| Compound | Space group | System | Method | Remark | Result | experiment |
|---|---|---|---|---|---|---|
| FeO₄V-IV | - | neutral vanadium antisite on the iron site, periodic cell with 24 atoms | GGA-PBEsol | not the ground state | net spin moment of the cell 13 μB; largest spin moment on one atom 3.533 μB | - |
| CdNi₃O₇ | R3̄ | - | PET-OMAD-S (machine-learned potential) | - | elastic constant C44 8.33 GPa; highest zone-centre vibration of the computed cell 678.2 cm⁻¹; Poisson's ratio (Hill average) 0.360 | - |
| CdSe | Pmmn | (100) surface, 8.6 Å film | r²SCAN | - | electron affinity 4.3 eV | CdSe (wurtzite, P63mc): electron affinity 4.95 eV (300 K) |
| layered perovskite O₄RuSr₂ | I4/mmm | point defect Cl_{O} (next to 2 Ru), 25% Cl-doped | HSE | - | density of states within about 0.4 eV of the Fermi level 0.239 states/eV per atom | - |
| (110)-oriented TiW₄ surface | I4/m | 19.9-Å-thick slab | HSE | - | calculated band gap 0.0 eV | - |
| D019 Ir₃W | - | - | PET-OMat-S (machine-learned potential) | - | bulk modulus 340 GPa | - |
| HgS₃Zn₂ | Cmc2₁ | - | HSE | - | volume 22 Å³ per atom | - |
| Pt5Au | P4/mmm | - | GGA-PBEsol | - | volume 15 Å³ per atom | - |